When a thin film exposing the (10-10) face of Mg3Y3Ir2Au intermetallic (roughly 13 angstroms thick, using the ordered phase's crystallographic axes, outermost yttrium atoms replaced by scandium) is calculated with TASK, the workfunction is 2.75 eV.

When the (100) facet of Th2NSbO [I-4m2] (6.0 Å thick layer) is calculated with LDA, the workfunction is 2.81 eV.

When the (100) facet of NiSnSb (nickel tin antimonide) [Pmn2_1] (10.3 Å thick layer) is calculated with PBEsol, the workfunction is 4.38 eV.

We ran HSE06 on the (110) facet of Zr5MoRh4 intermetallic [P4/mmm] (7.0 Å thick layer) and found that its workfunction is 4.07 eV.

When the (101) facet of PdFeOTe [P4/nmm] (3.5 Å thick layer) is calculated with PBEsol+SOC (remark: doubtful: the cells may differ in a second way, such as a distortion that only some of them made, so their differences needn't come from the stated change), the workfunction is 4.78 eV.

We ran HSE06 on the (100) facet of Ta2WMn intermetallic [Pmma] (8.9 Å thick layer) and found that its workfunction is 4.79 eV.

We ran r²SCAN on the (010) facet of GdSi (gadolinium monosilicide) [Pnma] (3.8 Å thick layer) and found that its workfunction is 3.06 eV.

When the (110) facet of Ag9Cu intermetallic [P4/m] (13.5 Å thick layer) is calculated with r²SCAN, the workfunction is 4.04 eV.